Calculations on tetragonal BeCdSn$_{2}$As$_{4}$ (100) in I$\bar{4}$ (t$_{film}$ = 14.5 Å) with HSE06 hybrid DFT yield an avg. NN distance r$_{NN}$ of 2.418 angstrom, a film thickness t from the outermost nuclear positions of 14.63 angstrom and a shortest nearest-neighbor distance of 2.256 angstrom.

Calculations on a Zn atom occupying an In lattice site in tetragonal In$_{2}$SnTe in I$\bar{4}$2d (sublattice concentration 1/16) with HSE06 hybrid DFT (remark: doubtful: it includes the strain energy of another functional's geometry) yield a substitutional energy of 0.66 eV.

Calculations on rhombohedral FePd$_{3}$ (11$\bar{2}$0) in R$\bar{3}$m (t$_{film}$ = 5.4 Å) with r2SCAN+rVV10 yield a surface energy σ of 2.16 J/m².

With HSE06 hybrid DFT, we obtain for orthorhombic Sn$_{2}$Si$_{3}$C$_{4}$Ge (010) in Imm2 (t$_{film}$ = 6.9 Å) (remark: doubtful) a work function of 4.91 eV.

Calculations on Sb substituting for Se in Sc4SeTe5 in C2/m (1 in 4) with DFT-LDA yield an electronic DOS in a window of about ±0.4 eV centered on the Fermi energy of 0.268 states/eV per atom.

Calculations on rhombohedral Mg$_{8}$Ag$_{6}$Sn (10$\bar{1}$1) in R$\bar{3}$ (t$_{film}$ = 12.8 Å) with DFT-LDA (remark: doubtful: it includes the strain energy of another functional's geometry) yield a surface energy σ of 1.07 J/m².

With rVV10, we obtain for Ag substituting for Cu in CuMnBr6 in C2/m (1 in 4) a substitutional energy of 0.27 eV.

With DFT (PBEsol), we obtain for wurtzite-stannite Ag$_{2}$HgSnS$_{4}$ a formation energy per atom of -0.24 eV per atom.